Computed values

## Cd$_{6}$SeS$_{2}$Te$_{3}$ (P31m, No. 157)
PW91 results
remark: doubtful: it includes the strain energy of another functional's geometry
E$_{mix}$ (ref. Cd$_{2}$STe and Cd$_{2}$SeTe, both P3m1): -0.997 meV per atom